Calculated properties

diffusion of the Si self-interstitial along the (101) twin boundary in C54 TiSi2, with a the shortest axis and c the longest by r2SCAN (remark: not checked against measurements) -> segregation energy from the same defect in bulk TiSi2 (negative if bound) 0.34 eV